First-principles data

[rev-vdW-DF2//r2SCAN+rVV10] bare p(2×2)-reconstructed Si(100) surface (buckled dimers), etch step CH2F2(g) → CH2F (on 1 Si) + F (on 1 Si) (CH2F2 breaking its C-F bond), 1.18 nm² supercell (remark: not checked against measurements): ΔE_ads prior to reaction (< 0 when bound) = -0.24 eV, product energy minus the sum of the isolated reactant energies = -2.85 eV, net energy change from non-interacting reactants to product at the preferred site among those tested = -2.78 eV
[RPBE//r2SCAN+rVV10] hydroxylated α-cristobalite SiO2(101) (single silanols, 4.9 OH/nm²), reaction O-InMe2* + O → O-InMe(CH2)* + OH (hydrogen abstraction by a radical; following O-H* + InMe3 → O-InMe2* + CH4; the grafted In is bonded to one O and one OH of the surface), 1.63 nm² surface cell (remark: not checked against measurements; no other adsorption site was searched): ΔE_ads of the pre-reaction complex (negative when bound) = -0.33 eV